Simulation summary

Q: What does r2SCAN+rVV10 give for a C atom (bonded to H and 2 C; one of 5 alike) of intact adsorbed aniline on amorphous InGaZnO4 with 6.9 OH groups/nm² (coverage 0.86 per nm²) (remark: one small patch, and a learned potential made the glass; the surface is metastable, as it has a lower form)?
A: The interatomic distance between bonded C and H atoms is 1.08 Å, the bond length d(C-C) is 1.39 Å and the vertical distance above the highest heavy atom of the adsorbate-free surface is 2.8 Å.

Q: What does vdW-DF2 give for RuCpEt(CO)2 adsorbed on bare TiN(100) (coverage 0.86 per nm², intact) (remark: the same calculation in r2SCAN+rVV10 missed its lab check)?
A: The adsorption energy (negative if bound) is -1.01 eV.

Q: What does HSE give for the Al–Al complex (AlSi–AlSi) in silicon (Si) (charge -1, spin 1/2, about D3d symmetry, nucleus: Si with 4 Si at 2.34 to 2.36 Å, 3.89 Å from the atom with the most spin, mean of 12 alike)?
A: The atomic spin population (Voronoi partitioning) is 0.000 electrons.

Q: What does rev-vdW-DF2//r2SCAN+rVV10 give for CF2 adsorbed on fluorinated rutile SnO2(110), with 4.7 terminal F and 4.7 bridging F per nm² (coverage 0.78 per nm², reacted: CF4 (with F2 from the surface, unbound)) (remark: not checked against measurements; electrons probably enter the slab's conduction band, so it's sensitive to the cell and method; depends on the slab's thickness; other products may be lower)?
A: The reactive chemisorption energy, gas-phase reference (negative = exothermic) is -1.77 eV.

Q: What does r²SCAN give for Ge migration by the vacancy mechanism in zinc-blende GaP (F-43m) (path: the lowest for long-range travel, on Ga's site, paired with a vacancy of Ga, charge -2) (remark: not checked against measurements)?
A: The diffusion energy barrier is 2.31 eV, the activation volume for migration (positive when the barrier increases with pressure) is 0.4 Å^3, the strain derivative of the migration barrier for biaxial strain in the (001) plane (tensile positive), minimum over orientations is -55 meV/%, the highest slope of migration energy vs. tensile biaxial strain in the (001) plane among hop orientations is 104 meV/%, the minimum strain derivative of the migration barrier over orientations, uniaxial stress along [110] (tensile strain positive) is -34 meV/% and the max. dE_m/dε over orientations (uniaxial stress ∥ [110], tensile ε > 0) is 65 meV/%.

Task: estimate the HSE06 + Boltzmann transport with a constant mean free path result for Ba5Ga5Pb (P-6m2) (r2SCAN structure) (remark: the same calculation in r2SCAN missed its lab check; may not be converged).
Answer: effective carrier density derived from the magnitude of the averaged Hall coefficient at 295 K 0.669 ×10²² cm⁻³ and μH/λ at 295 K (mean free path λ in nm) 2.51 cm²/(V s)

Q: What does HSE give for interstitial Co (Co_i) in monoclinic hafnium oxide (charge +3, spin 1, about Ci symmetry, nucleus: O with 4 Hf at 2.15 to 2.27 Å, 2.58 Å from the atom with the most spin, mean of 2 alike)?
A: The ¹⁷O A_iso is -8.47 MHz, the oxygen-17 anisotropic hyperfine constant b, defined by A∥ = a + 2b is -3.70 MHz, the atomic spin population (Voronoi partitioning) is 0.037 electrons, the local s-channel spin population (PAW-sphere projection) is 0.002 electrons and the PAW-sphere p spin population of the atom is 0.033 electrons.

Q: What does PBEsol on r2SCAN geometries give for a recoiling Ge atom in germanium (Ge) (Fd-3m) (bonded to 4 Ge, 144-atom cell at 0 K, kicked along [-1 -0.52 -0.09], 43° from pointing at a bonded neighbour, on a line that passes 1.2 Å from the Ge atom 3.8 Å ahead, one trajectory after a recoil of 17.2 eV) (remark: not checked against measurements)?
A: The excess energy of the relaxed damaged cell over the undamaged cell is 4.57 eV.

Q: What does ωB97M-V/SMD//B3LYP-D4 give for the fourth transition state in the aqueous cleavage of the Si-O bond of Si(OSiH3)2(OH)-OSiH3 (a cluster model of SiO2) by HF with HCl (3 further explicit waters, etchant at 1 mol/L, its parts already together, associative path; at this point: Si-O breaks)?
A: The Si-O Wiberg bond order (bond to the leaving group) is 0.21, the IAO net charge q(Si) of the central atom is 1.95 e and the leaving-oxygen IAO charge is -0.86 e.

Task: estimate the r²SCAN result for ordinary Al–O bond in the vicinity of the interface of amorphous Al2O3 on amorphous In3GaZn2O8 (2.8 Å into the amorphous Al2O3 from interface 2, total charge 0, reaction: Al-O + H2 → Al-H + H-O) (remark: one path at one site in one model; not checked against measurements).
Answer: Ea,fwd 0.59 eV

Q: What does transition-state theory on ωB97M-V//r2SCAN+rVV10 with a CCSD(T) cluster correction give for the reaction O-Sn(NMe2)3* → O-Sn(NMe2)(NMeCH2)* + HNMe2 (hydrogen transfer between ligands; following O-H* + Sn(NMe2)4 → O-Sn(NMe2)3* + HNMe2; the grafted Sn is bonded to one O of the surface) on α-cristobalite SiO2(101) with 4.9 single silanols per nm² (1.63 nm² cell) (remark: not checked against measurements; a lower path may exist)?
A: The log10(k/s⁻¹) at 100 °C is -14.9, the log10(k/s⁻¹) at 200 °C is -9.1, the log10(k/s⁻¹) at 300 °C is -5.4 and the log10(k/s⁻¹) at 400 °C is -2.7.

Task: estimate the HSE06 on r2SCAN geometries result for a recoiling Si atom in SiGe (F-43m) (bonded to 4 Ge, 144-atom cell at 0 K, kicked along [-1 -0.72 0.65], 11° from pointing at a bonded neighbour, on a line that passes 0.5 Å from the Ge atom 2.4 Å ahead, one trajectory after a recoil of 20.6 eV) (remark: not checked against measurements).
Answer: excess energy of the relaxed damaged cell over the undamaged cell 7.18 eV